{"compound": "indium gallium oxide (amorphous, 3 In per 1 Ga)", "system": "O atom (of a hydroxyl; neighbours Ga at 1.91 Å (which has 4 O), In at 2.22 Å (6 O), In at 2.27 Å (6 O); H at 0.994 Å; 0.99 Å from the defect) at interstitial H (charge +1; as a hydroxyl; nearest metals Ga at 2.3 Å, In at 2.6 Å, In at 2.8 Å, In at 3.0 Å and In at 3.0 Å), broadening of 1 eV, energy axis shifted so the ZnO peak matches experiment", "method": "r2SCAN with a full core hole", "remark": "not checked against measurements; a learned potential made the glass", "O K-edge XANES peak height (absolute cross section, peak 1 of 2) [Mb]": 1.10, "O K-edge XAS peak cross-section (peak 2 of 2) [Mb]": 1.59}
{"compound": "amorphous phase of In-Ga-Zn-O with 1:1:2 cation stoichiometry", "system": "O atom (neighbours Zn at 1.94 Å (which has 4 O), Zn at 1.97 Å (4 O), Zn at 1.99 Å (4 O), In at 2.25 Å (6 O)), defect-free, melt-quenched sample 3, broadened by 1 eV, energy scale aligned to the experimental peak of ZnO", "method": "r2SCAN with half a core hole", "remark": "not checked against measurements; a learned potential made the glass", "O K-edge XANES peak height (absolute cross section, peak 1 of 3) [Mb]": 0.96, "O K-edge XAS peak cross-section (peak 2 of 3) [Mb]": 1.26, "maximum cross-section of the 3rd of 3 peaks in the O K-edge absorption spectrum [Mb]": 0.52}
{"compound": "amorphous phase of InGaZnO4 (270 K/ps quench)", "system": "O atom (neighbours Ga at 1.83 Å (which has 4 O), In at 2.10 Å (5 O), In at 2.30 Å (5 O)), defect-free, melt-quenched sample 3, broadened by 1 eV, energy scale aligned to the experimental peak of ZnO", "method": "r2SCAN with a full core hole", "remark": "not checked against measurements; a learned potential made the glass", "O K-edge XANES peak height (absolute cross section, peak 1 of 3) [Mb]": 0.87, "O K-edge XAS peak cross-section (peak 2 of 3) [Mb]": 1.03, "maximum cross-section of the 3rd of 3 peaks in the O K-edge absorption spectrum [Mb]": 0.60}
{"compound": "amorphous In-Ga-Zn oxide (In:Ga:Zn = 3:1:1)", "system": "O atom (neighbours Ga at 1.82 Å (which has 5 O), Zn at 1.93 Å (4 O), In at 2.11 Å (5 O); 2.78 Å from the defect) at an O vacancy (charge +2; the missing O was bonded to 2 In and 1 Zn; nearest metals In at 2.6 Å, In at 2.6 Å, Zn at 2.9 Å, Ga at 3.1 Å and In at 3.5 Å), 1 eV broadening, energy scale calibrated to ZnO's measured peak", "method": "r2SCAN with half a core hole", "remark": "not checked against measurements; a learned potential made the glass; includes a lasting rearrangement of the glass", "O K-edge XANES peak height (absolute cross section, peak 1 of 3) [Mb]": 0.75, "O K-edge XAS peak cross-section (peak 2 of 3) [Mb]": 1.06, "maximum cross-section of the 3rd of 3 peaks in the O K-edge absorption spectrum [Mb]": 0.62}
{"compound": "amorphous phase of In-Ga-Zn-O with 3:1:2 cation stoichiometry", "system": "O atom (neighbours Zn at 1.89 Å (which has 4 O), Zn at 1.92 Å (4 O), In at 2.04 Å (5 O)), defect-free, melt-quenched sample 1, broadened by 1 eV, energy scale aligned to the experimental peak of ZnO", "method": "r2SCAN with a full core hole", "remark": "not checked against measurements; a learned potential made the glass", "O K-edge XANES peak height (absolute cross section, peak 1 of 4) [Mb]": 0.75, "O K-edge XAS peak cross-section (peak 2 of 4) [Mb]": 0.70, "maximum cross-section of the 3rd of 4 peaks in the O K-edge absorption spectrum [Mb]": 0.48, "O K-edge XAS peak cross-section (peak 4 of 4) [Mb]": 0.48}
{"compound": "indium gallium oxide (amorphous, 1 In per 1 Ga)", "system": "O atom (neighbours Ga at 1.87 Å (which has 4 O), Ga at 1.91 Å (6 O), In at 2.06 Å (6 O)), defect-free, melt-quenched sample 3, broadened by 1 eV, energy scale aligned to the experimental peak of ZnO", "method": "r2SCAN with half a core hole", "remark": "not checked against measurements; a learned potential made the glass", "O K-edge XANES peak height (absolute cross section, peak 1 of 3) [Mb]": 1.04, "O K-edge XAS peak cross-section (peak 2 of 3) [Mb]": 0.83, "maximum cross-section of the 3rd of 3 peaks in the O K-edge absorption spectrum [Mb]": 0.96}
{"compound": "amorphous phase of In-Ga-Zn-O with 2:1:1 cation stoichiometry", "system": "O atom (neighbours Ga at 1.82 Å (which has 4 O), In at 2.19 Å (6 O), In at 2.34 Å (6 O), In at 2.35 Å (5 O)), defect-free, melt-quenched sample 4, broadened by 1 eV, energy scale aligned to the experimental peak of ZnO", "method": "r2SCAN with a full core hole", "remark": "not checked against measurements; a learned potential made the glass", "O K-edge XANES peak height (absolute cross section, peak 1 of 2) [Mb]": 1.01, "O K-edge XAS peak cross-section (peak 2 of 2) [Mb]": 0.71}
{"compound": "Ga2O3 (amorphous)", "system": "O atom (neighbours Ga at 1.80 Å (which has 4 O), Ga at 1.89 Å (6 O), Ga at 2.14 Å (6 O)), defect-free, melt-quenched sample 4, broadened by 1 eV, energy scale aligned to the experimental peak of ZnO", "method": "r2SCAN with a full core hole", "remark": "not checked against measurements; a learned potential made the glass", "O K-edge XANES peak height (absolute cross section, peak 1 of 2) [Mb]": 1.26, "O K-edge XAS peak cross-section (peak 2 of 2) [Mb]": 0.98}
{"compound": "amorphous phase of In-Ga-Zn-O with 4:2:3 cation stoichiometry", "system": "O atom (neighbours In at 2.16 Å (which has 5 O), In at 2.27 Å (5 O), In at 2.29 Å (6 O), In at 2.38 Å (6 O); 2.02 Å from the defect) at an O vacancy (charge +2; the missing O was bonded to 3 In and 1 Ga; nearest metals In at 2.0 Å, In at 2.4 Å, In at 2.7 Å, Ga at 2.9 Å and In at 3.2 Å), broadening of 1 eV, energy axis shifted so the ZnO peak matches experiment", "method": "LAK with a full core hole on r2SCAN geometries", "remark": "not checked against measurements; a learned potential made the glass", "O K-edge XANES peak height (absolute cross section, peak 1 of 2) [Mb]": 1.03, "O K-edge XAS peak cross-section (peak 2 of 2) [Mb]": 0.61}
{"compound": "amorphous phase of In-Ga-Zn-O with 1:2:1 cation stoichiometry", "system": "O atom (neighbours Ga at 1.84 Å (which has 4 O), Ga at 1.86 Å (4 O), Zn at 1.89 Å (4 O); 2.48 Å from the defect) at an O vacancy (charge +2; the missing O was bonded to 3 Ga; nearest metals Ga at 2.5 Å, Ga at 2.7 Å, Ga at 3.3 Å, Zn at 3.3 Å and Zn at 3.4 Å), broadening of 1 eV, energy axis shifted so the ZnO peak matches experiment", "method": "r2SCAN with half a core hole", "remark": "not checked against measurements; a learned potential made the glass; includes a lasting rearrangement of the glass", "O K-edge XANES peak height (absolute cross section, peak 1 of 2) [Mb]": 1.33, "O K-edge XAS peak cross-section (peak 2 of 2) [Mb]": 0.84}
{"compound": "amorphous In-Ga-Zn oxide (In:Ga:Zn = 4:1:1)", "system": "O atom (neighbours Ga at 1.95 Å (which has 5 O), In at 2.15 Å (6 O), In at 2.19 Å (5 O), In at 2.31 Å (6 O)), defect-free, quenched sample 2, 1 eV broadening, energy scale calibrated to ZnO's measured peak", "method": "LAK with a full core hole on r2SCAN geometries", "remark": "not checked against measurements; a learned potential made the glass", "O K-edge XANES peak height (absolute cross section, peak 1 of 2) [Mb]": 0.98, "O K-edge XAS peak cross-section (peak 2 of 2) [Mb]": 0.95}
{"compound": "amorphous phase of In-Ga-Zn-O with 5:1:3 cation stoichiometry", "system": "O atom (neighbours Zn at 1.96 Å (which has 4 O), Zn at 1.98 Å (4 O), In at 2.16 Å (5 O), In at 2.28 Å (6 O)), defect-free, melt-quenched sample 3, broadened by 1 eV, energy scale aligned to the experimental peak of ZnO", "method": "r2SCAN with half a core hole", "remark": "not checked against measurements; a learned potential made the glass", "O K-edge XANES peak height (absolute cross section, peak 1 of 2) [Mb]": 1.20, "O K-edge XAS peak cross-section (peak 2 of 2) [Mb]": 1.03}
{"compound": "indium zinc oxide (amorphous, 1 In per 1 Zn)", "system": "O atom (neighbours Zn at 1.91 Å (which has 4 O), In at 2.15 Å (5 O), In at 2.19 Å (6 O), In at 2.20 Å (6 O)), defect-free, melt-quenched sample 3, broadened by 1 eV, energy scale aligned to the experimental peak of ZnO", "method": "r2SCAN with half a core hole", "remark": "not checked against measurements; a learned potential made the glass", "O K-edge XANES peak height (absolute cross section, peak 1 of 2) [Mb]": 1.03, "O K-edge XAS peak cross-section (peak 2 of 2) [Mb]": 1.15}
{"compound": "amorphous phase of In-Ga-Zn-O with 2:1:2 cation stoichiometry", "system": "O atom (neighbours Ga at 1.83 Å (which has 4 O), Ga at 1.86 Å (3 O), Zn at 1.93 Å (4 O); 2.71 Å from the defect) at an O vacancy (charge 0; the missing O was bonded to 3 In and 1 Ga; nearest metals Ga at 1.8 Å, In at 2.0 Å, In at 2.4 Å, In at 2.5 Å and Ga at 3.5 Å), broadening of 1 eV, energy axis shifted so the ZnO peak matches experiment", "method": "r2SCAN with half a core hole", "remark": "not checked against measurements; a learned potential made the glass", "O K-edge XANES peak height (absolute cross section, peak 1 of 5) [Mb]": 0.97, "O K-edge XAS peak cross-section (peak 2 of 5) [Mb]": 0.98, "maximum cross-section of the 3rd of 5 peaks in the O K-edge absorption spectrum [Mb]": 0.79, "O K-edge XAS peak cross-section (peak 4 of 5) [Mb]": 0.66, "O K-edge XAS peak cross-section (peak 5 of 5) [Mb]": 0.52}
{"compound": "amorphous phase of In-Ga-Zn-O with 10:1:1 cation stoichiometry", "system": "O atom (neighbours In at 2.07 Å (which has 5 O), In at 2.10 Å (6 O), In at 2.13 Å (6 O); 2.88 Å from the defect) at an O vacancy (charge 0; the missing O was bonded to 3 In; nearest metals In at 1.9 Å, In at 2.0 Å, In at 2.3 Å, In at 3.5 Å and In at 3.8 Å), broadening of 1 eV, energy axis shifted so the ZnO peak matches experiment", "method": "r2SCAN with a full core hole", "remark": "not checked against measurements; a learned potential made the glass; it may ionize in a larger cell", "O K-edge XANES peak height (absolute cross section, peak 1 of 2) [Mb]": 0.75, "O K-edge XAS peak cross-section (peak 2 of 2) [Mb]": 0.93}
{"compound": "amorphous phase of In-Ga-Zn-O with 1:1:4 cation stoichiometry", "system": "O atom (neighbours Zn at 1.92 Å (which has 4 O), Ga at 1.96 Å (5 O), Zn at 1.96 Å (5 O), Zn at 2.24 Å (5 O)), defect-free, melt-quenched sample 1, broadened by 1 eV, energy scale aligned to the experimental peak of ZnO", "method": "r2SCAN with half a core hole", "remark": "not checked against measurements; a learned potential made the glass", "O K-edge XANES peak height (absolute cross section, peak 1 of 3) [Mb]": 1.20, "O K-edge XAS peak cross-section (peak 2 of 3) [Mb]": 1.10, "maximum cross-section of the 3rd of 3 peaks in the O K-edge absorption spectrum [Mb]": 0.52}
{"compound": "amorphous In-Ga-Zn oxide (In:Ga:Zn = 2:2:1)", "system": "O atom (neighbours Ga at 1.81 Å (which has 4 O), Zn at 1.91 Å (4 O), In at 2.11 Å (6 O)), defect-free, quenched sample 3, 1 eV broadening, energy scale calibrated to ZnO's measured peak", "method": "LAK with a full core hole on r2SCAN geometries", "remark": "not checked against measurements; a learned potential made the glass", "O K-edge XANES peak height (absolute cross section, peak 1 of 3) [Mb]": 1.00, "O K-edge XAS peak cross-section (peak 2 of 3) [Mb]": 0.78, "maximum cross-section of the 3rd of 3 peaks in the O K-edge absorption spectrum [Mb]": 0.58}
{"compound": "amorphous phase of In-Ga-Zn-O with 1:3:2 cation stoichiometry", "system": "O atom (neighbours Ga at 1.86 Å (which has 4 O), Zn at 2.09 Å (4 O), In at 2.13 Å (5 O), In at 2.39 Å (6 O)), defect-free, melt-quenched sample 2, broadened by 1 eV, energy scale aligned to the experimental peak of ZnO", "method": "r2SCAN with a full core hole", "remark": "not checked against measurements; a learned potential made the glass", "O K-edge XANES peak height (absolute cross section, peak 1 of 2) [Mb]": 1.06, "O K-edge XAS peak cross-section (peak 2 of 2) [Mb]": 1.07}
{"compound": "amorphous phase of In-Ga-Zn-O with 1:3:6 cation stoichiometry", "system": "mean spectrum of 8 random O atoms, defect-free, melt-quenched sample 3, broadened by 1 eV, energy scale aligned to the experimental peak of ZnO", "method": "r2SCAN with half a core hole", "remark": "not checked against measurements; a learned potential made the glass", "O K-edge XANES peak height (absolute cross section, peak 1 of 2) [Mb]": 1.07, "O K-edge XAS peak cross-section (peak 2 of 2) [Mb]": 1.07}
{"compound": "indium zinc oxide (amorphous, 1 In per 3 Zn)", "system": "O atom (neighbours Zn at 1.92 Å (which has 4 O), Zn at 2.04 Å (4 O), Zn at 2.06 Å (5 O), In at 2.20 Å (5 O)), defect-free, melt-quenched sample 3, broadened by 1 eV, energy scale aligned to the experimental peak of ZnO", "method": "r2SCAN with half a core hole", "remark": "not checked against measurements; a learned potential made the glass", "O K-edge XANES peak height (absolute cross section, peak 1 of 3) [Mb]": 1.11, "O K-edge XAS peak cross-section (peak 2 of 3) [Mb]": 0.59, "maximum cross-section of the 3rd of 3 peaks in the O K-edge absorption spectrum [Mb]": 0.57}
{"compound": "amorphous phase of In-Ga-Zn-O with 5:1:6 cation stoichiometry", "system": "O atom (neighbours Ga at 1.91 Å (which has 4 O), Zn at 2.01 Å (4 O), In at 2.26 Å (5 O), In at 2.28 Å (5 O); 2.14 Å from the defect) at an O vacancy (charge +2; the missing O was bonded to 1 In, 1 Ga and 2 Zn; nearest metals Zn at 2.0 Å, Ga at 2.1 Å, In at 2.3 Å, Zn at 2.8 Å and Zn at 3.0 Å), broadening of 1 eV, energy axis shifted so the ZnO peak matches experiment", "method": "r2SCAN with half a core hole", "remark": "not checked against measurements; a learned potential made the glass", "O K-edge XANES peak height (absolute cross section, peak 1 of 2) [Mb]": 1.16, "O K-edge XAS peak cross-section (peak 2 of 2) [Mb]": 0.88}
{"compound": "In2O3 (amorphous)", "system": "O atom (neighbours In at 2.08 Å (which has 5 O), In at 2.28 Å (6 O), In at 2.32 Å (6 O), In at 2.52 Å (6 O)), defect-free, melt-quenched sample 2, broadened by 1 eV, energy scale aligned to the experimental peak of ZnO", "method": "r2SCAN with a full core hole", "remark": "not checked against measurements; a learned potential made the glass", "cross-section at the top of the only O K-edge NEXAFS peak [Mb]": 0.92}